1. bare tetragonal SrTiO3(001), TiO2-ended, ordered monolayer of the thiol C10H5F17S (R-SH → RS* + H*, R = 1H,1H,2H,2H-perfluorodecyl, H* on a surface anion), 2.2 molecules per nm², 2 per cell: rev-vdW-DF2 (remark: this kind of calculation missed its lab check; such tilts were far too large) mean tilt angle θ of the tails relative to the surface normal 54 deg
2. hydroxylated rutile SnO2(110), with 4.7 terminal OH and 4.7 bridging OH per nm², ordered monolayer of the silanetriol C8H20O3Si (O-H* + R-Si(OH)3 → O-Si(OH)2R* + H2O, R = octyl), 4.66 molecules per nm², 2 per cell: rev-vdW-DF2 (remark: this kind of calculation missed its lab check; sensitive to the slab's thickness; such tilts were far too large; the silanes aren't cross-linked) mean tilt angle θ of the tails relative to the surface normal 15.5 deg
3. bare Al(111) substrate, ordered monolayer of the thiol C7H8S (R-SH → RS* + ½ H2, R = benzyl), 4.84 molecules per nm², 2 per cell: rev-vdW-DF2 (remark: this kind of calculation missed its lab check; such tilts were far too large) mean tilt angle θ of the tails relative to the surface normal 15.5 deg
4. bare α-Al2O3(0001), ordered monolayer of the thiol C7H8S (R-SH → RS* + H*, R = benzyl, H* on a surface anion), 3.41 molecules per nm², 2 per cell: rev-vdW-DF2 (remark: this kind of calculation missed its lab check; such tilts were far too large) mean tilt angle θ of the tails relative to the surface normal 49 deg
5. bare AlN(10-10) surface, ordered monolayer of the carboxylic acid C12H22O2 (R-COOH → RCOO* + H*, R = undec-10-enyl, H* on a surface anion), 4.32 molecules per nm², 2 per cell: rev-vdW-DF2 (remark: this kind of calculation missed its lab check; such tilts were far too large) mean tilt angle θ of the tails relative to the surface normal 35.5 deg
6. bare TiN(100), ordered monolayer of the thiol C6H5F9S (R-SH → RS* + ½ H2, R = 1H,1H,2H,2H-perfluorohexyl), 3.74 molecules per nm², 2 per cell: rev-vdW-DF2 (remark: this kind of calculation missed its lab check; such tilts were far too large) mean tilt angle θ of the tails relative to the surface normal 29 deg
7. clean β-Ga2O3(010), ordered monolayer of the thiol C4H10S (R-SH → RS* + H*, R = butyl, H* on a surface anion), 2.91 molecules per nm², 2 per cell: rev-vdW-DF2 (remark: this kind of calculation missed its lab check; such tilts were far too large) mean tilt angle θ of the tails relative to the surface normal 56 deg
8. bare TiC(100), ordered monolayer of the thiol C12H26S (R-SH → RS* + ½ H2, R = dodecyl), 4.29 molecules per nm², 2 per cell: rev-vdW-DF2 (remark: this kind of calculation missed its lab check; such tilts were far too large) mean tilt angle θ of the tails relative to the surface normal 46 deg
9. unpassivated θ-TaN(0001), Ta-terminated, ordered monolayer of the carboxylic acid C13H26O2 (R-COOH → RCOO* + ½ H2, R = dodecyl), 3.84 molecules per nm², 2 per cell: rev-vdW-DF2 (remark: this kind of calculation missed its lab check; such tilts were far too large; a carboxylate has bent over, and binds through its carbon too) mean tilt angle θ of the tails relative to the surface normal 47 deg
10. bare Pd(111) substrate, ordered monolayer of the carboxylic acid C19H38O2 (R-COOH → RCOO* + ½ H2, R = octadecyl), 4.36 molecules per nm², 2 per cell: rev-vdW-DF2 (remark: this kind of calculation missed its lab check; r2SCAN+rVV10's magnetism here may be an artefact; such tilts were far too large) mean tilt angle θ of the tails relative to the surface normal 41 deg
11. bare Ag(111) substrate, ordered monolayer of the thiol C11H22S (R-SH → RS* + ½ H2, R = undec-10-enyl), 5.56 molecules per nm², 2 per cell: rev-vdW-DF2 (remark: this kind of calculation missed its lab check; without the metal adatoms that real thiolates bind; such tilts were far too large) mean tilt angle θ of the tails relative to the surface normal 23 deg